Crystal, Case, Theory, Remark, Result
dissociation of adsorbed CH2CNH into adsorbed CH2CN and H on the Hf/N-terminated HfN(100) surface, -, optB88-vdW//rev-vdW-DF2, the same calculation in rev-vdW-DF2 missed its lab check, "transition-state energy relative to the adsorbed reactant 1.14 eV; transition-state level on the energy profile, with the gas-phase reactant as zero -1.57 eV"
bare Mo(110), "band of the C-H stretch of CH3 bonded to N (the lower in wavenumber of 2 such; 2 modes per cell) at the reacting site before the step NMe2* → NMe* + CH3* (earlier: NMe2 is adsorbed alone), 1.1 nm² cell", rev-vdW-DF2, such values missed their lab check in r2SCAN+rVV10, harmonic band position averaged over modes with intensities as weights 2781 cm^-1
the aqueous cleavage of the Si-C bond of Si(OSiH3)2(OH)-CH3 (a cluster model of a low-k organosilicate) by water (helped by NH3), "3 further explicit waters, etchant at 1 mol/L, associative path", ωB97M-V/SMD//B3LYP-D4, this method missed its lab check; the change with temperature is unreliable, Gibbs energy of activation at 80 °C taken as the largest increase from the reactants or any preceding minimum 176.2 kJ mol⁻¹; decadic logarithm of the Eyring–Polanyi rate per bond in s⁻¹ at 80 °C with etchant at 1 mol dm⁻³ -13.2
diamond-cubic Ge, "sulfur–oxygen defect pair (S_Ge–O_i), experimental lattice parameters, charge state +1, Cs symmetry", HSE06 hybrid DFT, the cell may be too small, "O–Ge separation averaged over 2 neighbours of the defect's oxygen atom (64-site supercell, single-k-point sampling) 1.757 angstrom; S–Ge separation averaged over 2 neighbours of the defect's sulfur atom (64-site supercell, single-k-point sampling) 2.390 angstrom"
non-crystalline In-Zn oxide of metal composition In:Zn = 5:1, "In atom (bonded to 5 O at 2.09 to 2.25 Å), pristine structure from quench run 6", r²SCAN with semicore states, "such values missed their lab check, which had only other elements; a learned potential made the glass", ¹¹⁵In nuclear quadrupole coupling constant (C_Q) 262 MHz
"thermal ALD of CoSi2 on Co/Si-terminated CoSi2(110) from Co(iPr-amd)2, then SiHCl3, then H2", "doses: 10 Pa for 2 s then 100 Pa for 10 s then 100 Pa for 10 s, with 5 s purges, iPr-amd: N,N'-diisopropylacetamidinate", a mean-field microkinetic model on rev-vdW-DF2 (worse than guessing on published processes), "this model missed its lab check; the precursor already loosens a ligand as it lands; the model has no sink for the precursor's carbon, so any that stays limits growth; some by-products' volatility is assumed; no growth of CoSi2, with solid C favoured; that may be false, as this functional puts deposition too far uphill", net Co loading per cycle at T = 200 °C 0.00 atoms/nm²; net Si loading per cycle at T = 200 °C 0.00 atoms/nm²
gaseous MgCl(SH), name: chloro(sulfanyl)magnesium, binary-encounter-Bethe (BEB) theory on G0W0 levels//ωB97X-D3(BJ), not checked against measurements, total electron impact ionisation cross-section at 70 eV 10.5 Å²; total electron impact ionisation cross-section at 100 eV 9.74 Å²; total electron impact ionisation cross-section at 200 eV 7.18 Å²; total electron impact ionisation cross-section at 500 eV 3.97 Å²; total electron impact ionisation cross-section at 1000 eV 2.35 Å²
Al–N bond-breaking step in the wet etching of AlN (modeled by the Al(OH)2(H2O)-NHAl(OH)2(H2O) cluster) by CH3COOH(aq), "1 M etchant, 3 more waters treated explicitly, bond from the metal to the incoming group forms first", r²SCAN-D4/SMD//B3LYP-D4, "this method missed its lab check; includes the metal's uptake of water; the metal may hold too few waters; forms with a further bridge, which can be much lower, were left out", "ΔG of the reactant complex vs. separated reactants (25 °C) -26.8 kJ mol⁻¹; G_rel of the Al–O bond-forming, H-transfer transition state TS1 (25 °C, zero at separated reactants) -14.3 kJ mol⁻¹; ΔG(INT) relative to isolated reactants (bond unbroken, new metal-bound group other than H₂O, T = 25 °C) -34.4 kJ mol⁻¹; product-complex free energy at 25 °C, referenced to the free reactants -85.6 kJ mol⁻¹"